Simulation summary

Calculations on a rhombohedral Li₂IrReO₆(11-20) slab [R-3, no. 148] (5.1 Å thick) with PBE yield a mean NN distance of 1.869 angstrom, a slab thickness between the outermost nuclei of 4.996 angstrom and a shortest interatomic distance d_min of 1.757 angstrom.

Calculations on a neutral missing Si atom in monoclinic LaPt₃Si [Pm, no. 6] (supercell size: 30 atoms, reference: pure elements) with PBEsol yield an E_f of 2.8 eV.

Calculations on orthorhombic CoB₄ [Pnnm, no. 58] with SevenNet-0 (machine-learned potential) yield a G_Hill of 74.22 GPa and a Young's modulus (Voigt–Reuss–Hill average) of 199.1 GPa.

With LDA, we obtain for a trigonal ordered Sc₀.₅Al₀.₅N(11-20) slab [P3m1, no. 156] (8.3 Å thick) (remark: doubtful: it includes the strain energy of another functional's geometry) a surface energy per unit area of 1.8 J/m².

Calculations on a two-dimensional structure of rhombohedral ordered In₀.₅Ga₀.₅S [R3m, no. 160] (3L) with LDA yield a conduction-band effective mass of 0.19 m0.

Calculations on a two-dimensional structure of monoclinic ordered MoS₀.₅Se₁.₅ [Cm, no. 8] (3L) with PBE+D3(BJ) (remark: doubtful) yield an electron affinity χ of 3.8 eV.

Calculations on rhombohedral La₃YO₆ [R-3, no. 148] with PBE yield a calculated Eg of 3.9 eV.

Calculations on an orthorhombic ordered PtGe₀.₅Si₀.₅(100) slab [Pmn2₁, no. 31] (5.4 Å thick) with LDA yield a calculated Eg of 0.0 eV.

Calculations on a trigonal CaMg₂Sb₂(0001) slab [P-3m1, no. 164] (7.5 Å thick) with PBEsol yield a surface energy per unit area of 0.6 J/m².

With rSCAN, we obtain for a film, in (001) orientation, of FeCo₃ (film thickness ~8 Å, {111}-oriented with respect to the parent cubic axes, Cu in place of the outermost Fe) a D(E) averaged from about 0.2 eV below to about 0.2 eV above EF of 0.868 states/eV per atom, a spin polarization near the Fermi level of -66.30 % and a largest local magnetic moment (spin contribution) of 1.946 Bohr magnetons.

Calculations on a neutral missing Ge atom (next to 4 Ge) in trigonal PbSiGe₂ [P3m1, no. 156] (supercell size: 32 atoms, reference: pure elements) with PBEsol (remark: doubtful) yield an E_f of 1.9 eV.

Calculations on tetragonal CuFeSe₂ [P4/nmm, no. 129] with r2SCAN yield a D(E) averaged from about 0.4 eV below to about 0.4 eV above EF of 0.789 states/eV per atom.